Computed values

At the revTPSS level, ordered CsGaBr₁.₅Cl₁.₅ [Fmm2] shows an E_f of -1.4 eV/atom.